Simulation summary

crystal  space group  case  functional  result
In2AlAsSb2  F222  -  r²SCAN  distance from In to its farthest first-shell neighbor 3.125 Å
Hf4InGa  Cmmm  +1.2% uniaxial strain along [010]  r²SCAN  distance from In to its farthest first-shell neighbor 2.978 Å; average transverse strain -0.492 %
Zn4InPbSi2As8  No. 38  uniaxial strain ε = +2% along [010]  r²SCAN  distance from In to its farthest first-shell neighbor 2.656 Å; average transverse strain -0.609 %
Ni2CuIn5  No. 44  external pressure of 4 GPa  r²SCAN  distance from In to its farthest first-shell neighbor 3.207 Å; relative volume variation -5.518 %
AuIn2  No. 62  +1% isotropic strain within the (010) plane  r²SCAN  distance from In to its farthest first-shell neighbor 3.646 Å; strain perpendicular to the (010) plane -1.215 %
ordered Rb2Al2.5In0.5  No. 44  -  r²SCAN  distance from In to its farthest first-shell neighbor 2.904 Å
ordered In2Se0.5S0.5  No. 38  +0.5% isotropic strain within the (001) plane  r²SCAN  distance from In to its farthest first-shell neighbor 3.187 Å; strain perpendicular to the (001) plane -0.354 %
PdCoNiAuIn6  Pm  -1.5% biaxial strain in the (001) plane  r²SCAN  distance from In to its farthest first-shell neighbor 3.516 Å; strain perpendicular to the (001) plane 1.556 %
Sr6LiMgIn4  C2/m  -1% uniaxial strain along [100]  r²SCAN  distance from In to its farthest first-shell neighbor 3.576 Å
InB3P3As  No. 8  -1% isotropic strain within the (001) plane  r²SCAN  distance from In to its farthest first-shell neighbor 2.439 Å; strain perpendicular to the (001) plane 0.963 %
CeLi2In  No. 123  +4.5% shear, axes [001] and [100]  r²SCAN  distance from In to its farthest first-shell neighbor 3.029 Å
In2O3  No. 12  external pressure of 2 GPa  r²SCAN  distance from In to its farthest first-shell neighbor 2.455 Å; relative volume variation -1.110 %
Ba3Ag3Cd2InGe6  F222  -  r²SCAN  distance from In to its farthest first-shell neighbor 2.788 Å
In6S7  P21/m  -2.25% biaxial strain in the (010) plane  r²SCAN  distance from In to its farthest first-shell neighbor 3.050 Å; strain perpendicular to the (010) plane 1.554 %
ordered In0.5Ga0.5Al5N5As  No. 1  -  r²SCAN  distance from In to its farthest first-shell neighbor 2.229 Å
Hf4Pt2In5  No. 10  -1.5% isotropic strain within the (001) plane  r²SCAN  distance from In to its farthest first-shell neighbor 3.432 Å; strain perpendicular to the (001) plane 1.358 %
Ba2SnIn  Cm  -4.5% uniaxial strain along [100]  r²SCAN  distance from In to its farthest first-shell neighbor 2.935 Å; average transverse strain 1.277 %
InS  Pnnm  -  HSE06  distance from In to its farthest first-shell neighbor 2.803 Å
ordered In0.5Al0.5Te  No. 8  uniaxial strain ε = -1.5% along [100]  HSE06  distance from In to its farthest first-shell neighbor 4.291 Å; average transverse strain 0.595 %
ordered CuInS1.5Te0.5  No. 5  external pressure of 4 GPa  HSE06  distance from In to its farthest first-shell neighbor 2.710 Å; relative volume variation -5.642 %
ordered In0.5Ga0.5Bi  No. 12  +2.4% isotropic strain within the (001) plane  r²SCAN  distance from In to its farthest first-shell neighbor 3.846 Å; strain perpendicular to the (001) plane -2.066 %
Ta4InGa  C2/m  +1% biaxial strain in the (001) plane  r²SCAN  distance from In to its farthest first-shell neighbor 2.985 Å; strain perpendicular to the (001) plane -1.317 %
In2GaBNP3  No. 1  -  HSE06  distance from In to its farthest first-shell neighbor 2.663 Å
LaPdInGa2  No. 44  +4.5% isotropic strain within the (100) plane  r²SCAN  distance from In to its farthest first-shell neighbor 2.825 Å; strain perpendicular to the (100) plane -3.910 %